Calculated properties

Compound & Space group & Functional & Conduction-band effective mass [m_0] \\
\hline
Na6InAuS4 & R-3 & DFT (PBE) & 0.87 \\